Lithium substituting for magnesium in MgGa2HfO6 (R3) (1 of 4 replaced) was studied in r2SCAN, where its calculated widest band gap in the vicinity of the Fermi level equals 4.255 eV and its calculated E_LUMO − E_HOMO equals 0.000 eV.
ZrSSe (Pnma) was studied in r2SCAN, where its formation energy equals -1.62 eV/atom.
Within PBEsol, a neutral zirconium vacancy (6-fold site) in Zr4ZnN3 (P63/mmc) (pure-element reservoirs, 48-atom supercell) is found to have a defect formation enthalpy ΔH_f of 4.46 eV.
Within r²SCAN+SOC, tin substituting for niobium (site 1 of 4) in Nb6WIr (Amm2) (1 of 24 replaced) is found to have an energy of substitution of 0.54 eV.
Within r²SCAN+SOC, a neutral silver vacancy (14-fold site) in SrAg8Ga4 (C2/m) (26-atom simulation cell) is found to have an average DOS within approximately ±0.4 eV of the Fermi level of 0.300 states/eV per atom.
Hafnium substituting for barium in barium nickelate (P63mc) (1 of 6 replaced) was studied in PBEsol+DMFT, where its max. long-lived d moment (PM state) equals 0.738 μB and its largest instantaneous d-shell magnetic moment equals 1.284 μB.
the (100) MgRh2Zn2 surface (P4/mbm) (3.4 Å thick film) was studied in PBEsol+DMFT, where its max. long-lived d moment (PM state) equals 0.063 μB, its largest instantaneous d-shell magnetic moment equals 0.964 μB and its effective mass enhancement equals 1.150.
Mo2W2PdPt7 (Pmm2) was studied in r2SCAN, where its average DOS within approximately ±0.4 eV of the Fermi level equals 0.539 states/eV per atom and its mixing energy relative to MoWPt4 and MoWPd4 in the Pmmn structure equals -5.879 meV per atom.
Fe substituting for W (next to 4 V and 4 W) in NbVW2 (F-43m) (6.25% Fe) was studied in r2SCAN, where its average DOS within approximately ±0.4 eV of the Fermi level equals 0.780 states/eV per atom.
Within LDA, aluminum substituting for gallium in Ga2S2Se (I41md) (1 of 12 replaced) (remark: doubtful: it includes the strain energy of another functional's geometry) is found to have an energy of substitution of -0.91 eV.
A two-dimensional crystal of In3GaTeSe3 (Pm) (layer count 1) was studied in r²SCAN+D3(BJ), where its average distance from each atom to its closest neighbor equals 2.597 Å, its vertical distance between the top and bottom atoms equals 5.357 Å, its unit-cell edge length a equals 4.035 Å and its unit-cell edge length b equals 6.972 Å.
Arsenic substituting for selenium (next to 3 W) in TaW3S4Se4 (Pmm2) (1 of 8 replaced) was studied in r²SCAN+D3(BJ), where its average DOS within approximately ±0.4 eV of the Fermi level equals 0.398 states/eV per atom.